Computed values

Formula	Space group	Functional	Result
SnMnMgF6	P312	r²SCAN+U	me* in the ab plane 0.72 m_e; effective mass of electrons along the crystallographic c axis 0.64 m_e
Rb4RhSbCl12	P4/mmm	r²SCAN+rVV10	Vzz(Sb) -0.062 ×10²¹ V/m²; antimony electric field gradient (EFG) asymmetry parameter 0.00; magnitude of the Sb quadrupole coupling constant 0.814 MHz; frequency of the uppermost Sb NQR line 0.244 MHz
Ni2HoGe2	I4/mmm	r²SCAN	Vzz(Ni) 0.66 ×10²¹ V/m²; nickel electric field gradient (EFG) asymmetry parameter 0.00; magnitude of the Ni quadrupole coupling constant 2.60 MHz; frequency of the uppermost Ni NQR line 1.30 MHz; Vzz(Ge) 7.41 ×10²¹ V/m²; germanium electric field gradient (EFG) asymmetry parameter 0.00
BaSrSiS4	P21/m	r²SCAN+rVV10 shifted to the HSE06 gap	refractive index at 589 nm for light polarized along b 2.20; refractive index (589 nm, nearly ⊥ bc plane) 2.21; n (λ = 589 nm, E at 9° to c) 2.25
PtAgAsS2	Cmc2_1	r²SCAN	⟨V_Bader⟩(Ag) 20.7 Å^3; ⟨V_Bader⟩(Pt) 18.0 Å^3; ⟨V_Bader⟩(As) 16.2 Å^3; ⟨V_Bader⟩(S) 21.0 Å^3
Sc4Pd3Ga	R-3m	r²SCAN	lightness in the CIE L*a*b* color space 69; CIELAB a* (+ red, − green) 6; CIE 1976 b* coordinate 14; CIELAB chroma C* 15
InCd2CsCl6	Cmcm	r²SCAN+rVV10	Vzz(In) -1.41 ×10²¹ V/m²; indium electric field gradient (EFG) asymmetry parameter 0.86; magnitude of the In quadrupole coupling constant 26.3 MHz; frequency of the uppermost In NQR line 4.11 MHz
YAgO2	P63/mmc	r²SCAN	volume 16.5 Å³ per atom